Simulation summary

We ran r2SCAN with spin–orbit coupling on K3CuP2S7 in P21/c and found that its valence-band spin-splitting energy is 0.00 meV, its valence-band spin-splitting strength αv is 0.00 eV Å, its conduction-band spin splitting is 0.00 meV and its coefficient α of the linear-in-k spin splitting in the conduction band is 0.00 eV Å.
When IrAsO4 in I41md is calculated with r2SCAN meta-GGA, the formation enthalpy is -0.99 eV per atom.
When BaGe2LaZn2 in No. 164 is calculated with r2SCAN meta-GGA, the partial DOS of Ba 5d states at EF per eV and Ba atom is 0.96, the partial DOS of La 5d states at EF per eV and La atom is 1.33, the partial DOS of La 4f states at EF per eV and La atom is 0.078, the partial DOS of Zn 3d states at EF per eV and Zn atom is 0.008, the partial DOS of Ge 4s states at EF per eV and Ge atom is 0.004 and the partial DOS of Ge 4p states at EF per eV and Ge atom is 0.14.
We ran r2SCAN meta-GGA on Ca2Au2Sn in Immm and found that its real part of the dielectric function at 633 nm is -13 and its imaginary permittivity ε″ at 633 nm is 15.
When AsCePSr in No. 160 is calculated with HSE06 hybrid DFT, the calculated minimum direct band gap is 1.42 eV and the calculated SOC-corrected band gap is 1.05 eV.
When Ni7Si8 in No. 10 is calculated with r2SCAN meta-GGA, the formation enthalpy is -0.40 eV per atom.
When BH6N in No. 36 is calculated with r2SCAN+rVV10, the formation enthalpy is -0.31 eV per atom.
When Ge3La3Si in No. 44 is calculated with r2SCAN meta-GGA, the electron occupation of the 4p subshell per germanium atom is 2.7, the germanium 4p band centre (filled states only, Fermi level at zero) is -2.85 eV, the electron occupation of the 3p subshell per silicon atom is 2.7 and the silicon 3p band centre (filled states only, Fermi level at zero) is -3.41 eV.
We ran r2SCAN meta-GGA on CuIrNiSn in No. 216 and found that its formation enthalpy is -0.05 eV per atom.
When AmCuO8W2 in No. 2 is calculated with r2SCAN meta-GGA, the electron occupation of the 5d subshell per tungsten atom is 3.1, the barycentre of the filled part of the W 5d band referenced to the valence band edge Ev is -6.32 eV, the electron occupation of the 2p subshell per oxygen atom is 4.8 and the barycentre of the filled part of the O 2p band referenced to the valence band edge Ev is -4.79 eV.
We ran r2SCAN+rVV10 on Cl5Cs12O3 in No. 189 and found that its dNN(Cs–O) is 2.74 Å and its dNN(Cs–Cl) is 3.42 Å.
When NdBr3 in Cmcm is calculated with r2SCAN+rVV10, the bulk modulus B0 is 26 GPa.
When CrF4 in No. 14 is calculated with r2SCAN+U+rVV10, the bulk modulus divided by modulus of rigidity is 1.24, the longitudinal sound velocity is 4.50 km s⁻¹, the shear sound velocity is 2.80 km s⁻¹, the average sound velocity is 3.09 km s⁻¹, the TD is 407 K and the κph,min is 1.1 W/mK.
We ran r2SCAN meta-GGA on Ba3In4Pd4 in No. 71 and found that its electric field gradient Vzz at In is -7.97 ×10²¹ V/m², its (Vxx − Vyy)/Vzz at the In site is 0.14, its magnitude of the In quadrupole coupling constant is 149 MHz and its In NQR frequency ν_NQR (highest line) is 24.7 MHz.
When Cu2Ga4Zr3 in No. 12 is calculated with r2SCAN meta-GGA (remark: metallic, and in good metals electrons carry most of the heat), the bulk modulus divided by modulus of rigidity is 1.72, the longitudinal sound velocity is 5.50 km s⁻¹, the shear sound velocity is 3.15 km s⁻¹, the average sound velocity is 3.50 km s⁻¹, the TD is 407 K and the κph,min is 1.0 W/mK.
We ran r2SCAN+U+rVV10 on AgBr5CuTl2 in No. 36 and found that its magnetic moment on the silver atom is 0.03 μB and its magnetic moment on the copper atom is 0.18 μB.
When Al3Nb2Ni in No. 194 is calculated with r2SCAN meta-GGA, the elastic constant C11 is 327 GPa, the elastic constant C12 is 71.0 GPa, the elastic constant C13 is 99.9 GPa, the elastic constant C33 is 328 GPa and the elastic constant C44 is 119 GPa.
We ran r2SCAN meta-GGA on ScTe in P63/mmc and found that its Bader volume averaged over Sc sites is 12.6 Å3 and its Bader volume averaged over Te sites is 38.2 Å3.
We ran r2SCAN meta-GGA on green phase BaCuLu2O5 and found that its calculated minimum direct band gap is 1.55 eV.
When O6SrV2 in No. 62 is calculated with r2SCAN meta-GGA, the splitting of the top two valence bands is 0.00 eV.
When Rh4WZn3 in No. 123 is calculated with r2SCAN meta-GGA, the electric field gradient Vzz at W is 2.32 ×10²¹ V/m², the (Vxx − Vyy)/Vzz at the W site is 0.00, the electric field gradient Vzz at Rh is -4.35 ×10²¹ V/m² and the (Vxx − Vyy)/Vzz at the Rh site is 0.97.
When O3ScV in No. 148 is calculated with r2SCAN+U, the bulk modulus B0 is 203 GPa.
When O4Ti3 in No. 42 is calculated with r2SCAN+U, the V/N is 10.5 Å³/atom.
When NiVO4 in Cm is calculated with r2SCAN+U, the Curie point is 266 K, the molecular-field ordering temperature is 414 K, the ΘCW is 414 K, the bandwidth of spin-wave excitations is 408 meV, the spin-wave stiffness is 447 meV Å² and the exchange stiffness A is 3.0 pJ/m.
We ran r2SCAN meta-GGA on Y4CoIn3 in P4/mmm and found that its interband ε2 averaged over 800–2500 nm is 27.
We ran r2SCAN+rVV10 on TaNb2Se4S2 in Cm and found that its maximum local spin magnetic moment μ_spin within a sphere is 0.51 μB.
We ran r2SCAN meta-GGA on Zn13Ga3 in Amm2 and found that its V/N is 17.2 Å³/atom.
We ran r2SCAN meta-GGA on Nb3RhTa4 in No. 123 and found that its V/N is 17.4 Å³/atom.
When Al2MoO6 in No. 136 is calculated with r2SCAN meta-GGA, the magnitude of the Mo quadrupole coupling constant is 2.12 MHz and the Mo NQR frequency ν_NQR (highest line) is 0.569 MHz.
We ran HSE06 hybrid DFT on LiMn2O2(PO4)2 in P1 and found that its maximum absolute local magnetic moment on Mn (atomic-sphere integration) is 2.54 μB and its maximum absolute local magnetic moment on O (atomic-sphere integration) is 0.76 μB.
When NaBi2PaS6 in R3 is calculated with HSE06 hybrid DFT, the calculated minimum direct band gap is 2.53 eV, the calculated SOC-corrected band gap is 1.48 eV and the calculated Eg^dir (with SOC) is 1.55 eV.
We ran r2SCAN+rVV10 on Ac2Br2Si in No. 164 and found that its dNN(Ac–Si) is 3.18 Å and its dNN(Ac–Br) is 3.20 Å.